- the reaction Cu(dmap)2* → Cu(CH3N(CH2)CH2CH(CH3)O)(dmap)* + H* on Al/Cu-terminated θ-CuAl2(101), dmap: 1-dimethylamino-2-propoxide: harmonic transition-state theory on RPBE//rev-vdW-DF2 (remark: it probably has a faster way to split) log10 γ at 300 °C, γ = reaction probability per gas-surface collision -5.9